Calculated properties

zircon-type GdVO4, (100) surface plane, thickness t = 3.6 Å / DFT-HSE06 / total magnetic moment per atom 1.17 μB/atom
FrRb2Br3 in P-3m1, (10-10) surface plane, thickness t = 4.3 Å / SG4 (remark: doubtful: it includes the strain energy of another functional's geometry) / surface energy per unit area 0.17 J m-2
Cu3HgCo4S8 in R-3m / DFT-HSE06 / calculated bandgap energy 0.00 eV
Sc4Mo4B3C3 in P-1 / optB86b-vdW (remark: doubtful: it includes the strain energy of another functional's geometry) / ΔE_f -0.38 eV/atom
ScBiO4 in Cmmm, yttrium-for-scandium substitution, 1 out of 4 / DFT-r2SCAN / a-axis length 6.788 Å / b 7.080 Å / cell length c 3.311 Å / mean distance between the dopant and its 6 nearest neighbours 2.225 Å / change in cell volume per atom 2.940 %
Sc6Te5BrS6 in Imm2, pair arrangement: intermediate / r2SCAN+D3(BJ)-ATM / DOS within ~0.4 eV of E_F 0.321 states/eV per atom
CaIrCoSi2 in I-4m2 / DFT-r2SCAN / DOS within ~0.2 eV of E_F 0.304 states/eV per atom / G_Hill 92.01 GPa / VRH Young's modulus 224.9 GPa / elastic stiffness c11 269.9 GPa / elastic stiffness c12 96.37 GPa / elastic stiffness c13 73.40 GPa
Na2AgPO4 in I-42m, (100) surface, 4.8 Å film / DFT-PBEsol / calculated bandgap energy 2.82 eV
BaCrO4 in I41/amd / AM05 (remark: without LO-TO splitting) / top zone-centre optical mode 927 1/cm
In3SbTe2 in P-3m1, (10-10) surface plane, thickness t = 14.9 Å / DFT-HSE06 / calculated bandgap energy 0.00 eV
Pt5Se8Te2 in P3m1, neutral Se vacancy (site 8 of 8), 45-atom cell / rVV10 / DOS within ~0.4 eV of E_F 0.360 states/eV per atom
Sc3Zn2Ga in P4/mmm, (110) surface plane, thickness t = 7.0 Å / r2SCAN+SOC / DOS within ~0.2 eV of E_F 0.879 states/eV per atom
CaCu2AlS4 in I-42m / DFT (LDA) / DOS within ~0.4 eV of E_F 0.357 states/eV per atom
YRu2Ga2C in P4/mmm, Cu substituting for Ru, 1 in 8 / DFT-r2SCAN / a-axis length 4.078 Å / cell length c 5.480 Å / mean distance between the dopant and its 2 nearest neighbours 2.033 Å / change in cell volume per atom -0.246 %
ScZrS in P4/nmm, (100) surface, 7.2 Å film / DFT-PBEsol / DOS within ~0.2 eV of E_F 1.238 states/eV per atom
PdTeSe in P21/m, (010) surface plane, thickness t = 9.8 Å / DFT-PBEsol / calculated bandgap energy 0.00 eV
Ba2Ag4Sn2SeS5Te2 in P1 / DFT-PBEsol / calculated bandgap energy 0.39 eV
Ta11Mo5 in Pm, neutral Mo-on-Ta antisite (site 2 of 8), 32-atom cell / DFT-r2SCAN / maximum host-atom displacement 0.046 Å
La2HfO5 in C2/c, chlorine-for-oxygen substitution (site 1 of 3), 10% Cl substitution / DFT-HSE06 / a-axis length 11.79 Å / b 5.675 Å / cell length c 8.388 Å / mean distance between the dopant and its 2 nearest neighbours 2.609 Å / change in cell volume per atom 7.339 %
rock-salt HfN in Fm-3m, rhenium-for-hafnium substitution, 1 out of 16 / DFT-PBEsol / ΔE_sub 4.86 eV
SrSn2Te3 in Immm / HSEsol / calculated bandgap energy 0.98 eV
FePtNi2 in P4/mmm, neutral vacant iron site, vs. pure elements, 32 atoms/cell / DFT-r2SCAN / E_f 1.67 eV
Y2Ti2O5S2 in I4/mmm, (101) surface, 11.1 Å film / HISS / E_vac − E_CBM 3.08 eV
Ba2TaAs3 in Cmcm, (100) surface plane, thickness t = 6.4 Å / SG4 / electron work function 2.06 eV